DFT results

Crystal  Space group  Theory  Result
PbYF5  C2/c, #15  r2SCAN  electron effective mass in a direction tilted 18 degrees from the c axis 0.63 m0; me* at 18° from the (100) plane normal 0.84 m0; effective electron mass in the b direction 1.1 m0
Ca6MgAg5  P2/m, #10  r2SCAN  C44 12.4 GPa; C55 10.5 GPa; C66 13.7 GPa; C15 -0.3 GPa; C25 0.7 GPa; C35 -0.1 GPa